| Crystal | Space group | System | Theory | Remark | Result |
|---|---|---|---|---|---|
| Cd7S3SeTe3 | R3m | neutral Va_{Te} (site 1 of 3), supercell of 42 atoms | HSE06 | - | theoretical largest spacing between adjacent energy levels near the Fermi level 0.588 eV; theoretical energy of the lowest unoccupied state relative to the highest occupied state 0.588 eV |
| Hf6NbC7 | R-3m | neutral Hf vacancy (site 2 of 3), 42-atom cell, from the pure elements | PET-OMat-S (machine-learned potential) | - | energy of formation 8.87 eV |
| ZrPdAg | P4/nmm | Mo substituting for Zr, 1 in 8 | LDA | doubtful: it includes the strain energy of another functional's geometry | substitutional energy 1.13 eV |
| Pb2Sn2SeTe3 | C2/m | (010) surface, 11.1 Å film | PBEsol | - | electron affinity χ 4.19 eV |
| ordered Hg0.5Zn0.5S0.5Se0.5 | Cm | - | vdW-DF | - | theoretical energy of the lowest unoccupied state relative to the highest occupied state 0.017 eV |
| AuGa2Se4 | P-42m | neutral Se vacancy, 28-atom cell, from the pure elements | PBEsol | - | energy of formation 1.14 eV |
| CaCu4P2 | R-3m | - | MS-PBEl | - | electronic density of states near the Fermi level (within about 0.4 eV) 0.196 states/eV per atom |
| TaNbSi | Fmmm | Zr_{Ta}, substituted fraction x = 1/12 | r2SCAN | - | electronic density of states near the Fermi level (within about 0.4 eV) 0.602 states/eV per atom |
| PdSn4 | P4/nbm | (101) facet, film thickness 8.5 Å | HISS | - | electronic density of states near the Fermi level (within about 0.2 eV) 0.278 states/eV per atom |
| TaW8 | I4/mmm | neutral Va_{W} (next to 2 Ta and 6 W), supercell of 27 atoms | r2SCAN | - | average outward relaxation of the first-neighbor shell around the defect -0.029 Å; displacement d_max of the most displaced host atom 0.080 Å |
| Ti3Cr3CN5 | P3m1 | - | r²SCAN+rVV10 | not the ground state | electronic density of states near the Fermi level (within about 0.4 eV) 0.368 states/eV per atom; spin polarisation in the vicinity of the Fermi level 37.44 %; maximum local spin moment 2.584 μ_B |
| CaNiGa2 | Cmcm | (001) facet, film thickness 17.2 Å | r²SCAN+rVV10 | - | electronic density of states near the Fermi level (within about 0.2 eV) 0.475 states/eV per atom |
| ordered Ta1.75Nb0.25C | P3m1 | - | SG4 | - | formation energy from the elements -0.66 eV per atom |
| Nb4W2C5 | C2 | N substituting for C (site 4 of 5), 1 in 15 | PBEsol | - | substitutional energy -0.51 eV |
| ordered Cd0.5Zn0.5S | Pna21 | (110) facet, film thickness 10.3 Å | WC | - | valence band maximum below the vacuum level 5.79 eV |
| TaNb6In | Pm-3 | neutral Va_{Ta}, relative to the pure elements, supercell of 32 atoms | HSE06 | doubtful: it includes the strain energy of another functional's geometry | energy of formation 3.89 eV |